DFT results

1. h-TiAl2: r²SCAN weighted surface energy of the Wulff shape 1.679 J m-2, flatness of the equilibrium crystal shape 1.06, particle elongation (Gibbs–Wulff construction) 1.06, Wulff shape sphericity Ψ 0.91, formation energy of a 5 nm nanoparticle -0.250 eV/atom
2. Ag2GeTe2Se in Cmc21: HSE06+D3 volume 28 A^3/atom
3. TlPrTe2 in R-3m: HSE06 (remark: 4f levels left out) theoretical smallest valence-to-conduction band separation at the same k-point 1.83 eV, theoretical SOC-corrected band gap 0.87 eV
4. defect chalcopyrite ZnGa2Te4: r²SCAN density ρ 5.51 g cm⁻³, crystal binding energy relative to isolated atoms 2.79 eV/atom; vs lab value: density = 5.67 g/cm³ (defect chalcopyrite, structure assignment uncertain)
5. monoclinic Pr15ScI16O80 in C2: HSE06 (remark: 4f levels left out) theoretical SOC-corrected band gap 3.14 eV
6. (114) tetragonal ZrIn3 surface in I4/mmm: r²SCAN specific surface energy 0.8 J m-2
7. rhombohedral Lu3AlO6 in R-3: r²SCAN+rVV10 density ρ 8.71 g cm⁻³, ΔE vs. competing phases 39 meV per atom, crystal binding energy relative to isolated atoms 7.18 eV/atom
8. cubic LiCu3TiTe4 in P-43m: the study of doping limits (r²SCAN+rVV10, against HSE06's band edges) E_CBM − E_pin for n-type doping 1.29 eV, p-type doping limit above the VBM -0.06 eV, lower of the two doping limits, each measured into the gap from its band edge -0.06 eV
9. (1-12) triclinic Ni4ScSb3O12 surface in P1: r²SCAN+U+rVV10 specific surface energy 1.4 J m-2
10. Co4GaGe3 in R3: r²SCAN density ρ 8.88 g cm⁻³, ΔE vs. competing phases 39 meV per atom, crystal binding energy relative to isolated atoms 4.24 eV/atom, Fermi-level density of states 0.19 per eV per atom
11. tetragonal Ta2Al in I4/mcm: r²SCAN volume 17 A^3/atom
12. (201) tetragonal NaCuTe2 surface in P4/nmm: r²SCAN work function 4.7 eV